| compound | space group | system | method | remark | result |
|---|---|---|---|---|---|
| 3C-Ag | - | (311) surface plane, t_film = 12.2 Å | TM | - | density of states within about 0.2 eV of the Fermi energy 0.275 states/eV per atom |
| Hf4FeZn3 | P4/mmm | neutral Fe-on-Hf antisite (8-fold site), 32-atom cell, from the pure elements | GGA-PBEsol | doubtful | formation energy 1.2 eV |
| Na2CdSnS4 | I-4 | Sr substituting for Na (site 2 of 2), 1 in 8 | r2SCAN+D3(BJ) | - | energy of substitution -0.9 eV |
| rhombohedral FeLaO3 | R-3c | - | PBEsol+DMFT | - | largest lasting magnetic moment of any d shell in the paramagnetic regime 4.635 μB; maximum instantaneous local moment of a d shell 4.668 μB |
| trigonal Al2Cu3Ni | P3m1 | Si_Al defect (site 3 of 4), dopant: Si, 6.25% | r2SCAN+rVV10 | - | spin polarisation in the vicinity of the Fermi level -17.56 %; largest local magnetic moment (spin contribution) 0.550 μB |
| monoclinic AlZn2Ba2 | C2/m | (010) surface plane, t_film = 9.9 Å | HSE06 hybrid DFT | - | computed bandgap energy 0.0 eV |
| Hf3ZrC2S2 | P3m1 | Sn substituting for Zr, 1 in 4 | v2-sregTM | - | density of states within about 0.4 eV of the Fermi energy 0.241 states/eV per atom |
| orthorhombic ZnCaBaAs2 | Cmc2_1 | - | PET-MAD-S 1.6 (machine-learned potential) | - | Voigt–Reuss–Hill shear modulus 30.45 GPa; VRH Young's modulus 75.02 GPa; Poisson's ratio νH in the Hill approximation 0.232; polycrystalline longitudinal sound velocity 4.219 km/s; vt (polycrystal) 2.493 km/s; Debye characteristic temperature from elastic data 275.4 K |
| triclinic ordered Sn0.6Ge0.4Se2 | P-1 | - | PBE0-1/3 | - | computed largest gap near EF 1.837 eV; computed energy gap between occupied and unoccupied states 1.837 eV |
| trigonal TiLiRb2Cl6 | P-3m1 | Rb_i× defect, relative to the pure elements, supercell of 30 atoms | GGA-PBEsol | - | formation energy 0.1 eV |
| cubic AgCo4Hf | F-43m | Ag_Hf× defect, 24-atom supercell | r2SCAN meta-GGA | - | average outward displacement of the defect's nearest neighbors -0.005 Å; largest host-atom relaxation distance 0.021 Å |
| monoclinic Bi4ScMg2Ba2 | C2/m | (001) surface plane, t_film = 21.6 Å | r2SCAN meta-GGA | - | surface energy per unit area 0.5 J/m^2 |
| monoclinic CoBa2B2O6 | C2/m | (100) surface plane, t_film = 8.3 Å | PBEsol+DMFT | not the ground state | largest lasting magnetic moment of any d shell in the paramagnetic regime 2.900 μB; maximum instantaneous local moment of a d shell 2.920 μB |
| In3AlGa2N5As | Cm | - | PET-OMat-S (machine-learned potential) | - | bulk elastic modulus 110 GPa |
| tetragonal ordered AlP0.2Sb0.8 | I-4 | - | SevenNet-0 (machine-learned potential) | - | volume per atom 28 Å³ per atom |
| monoclinic Au2ThK2Te4 | C2/m | - | HSE06 hybrid DFT | - | computed largest gap near EF 1.431 eV; computed energy gap between occupied and unoccupied states 1.431 eV |